Computed values

Calculations on Mg diffusion along the Σ11 (113)[1-10] symmetric tilt grain boundary in fcc Al with RPBE (remark: the same calculation in r2SCAN missed its lab check) yield a segregation energy, E_seg, with respect to the most stable bulk site in Al (negative for attraction) of -0.13 eV.